Zr₂Al₂O₇ in non-crystalline form, reaction Al-O + H2 → Al-H + H-O of one molecule with one Al-O bond, at one 1.86 Å bond picked for a low transition state, with the attacked Al bonded to 5 O, and the leaving O to 2 Al and 2 Zr at angles of 90°, 132° and 140° to the bond, with the molecule beside it, before it reacts by r²SCAN+rVV10 (remark: a learned potential made the glass) => distance from the attacked Al to the leaving O 1.91 Å, distance from the attacked Al to the molecule's attacking H 1.97 Å, distance from the molecule's attacking H to the transferred H 0.77 Å, distance from the leaving O to the transferred H 2.27 Å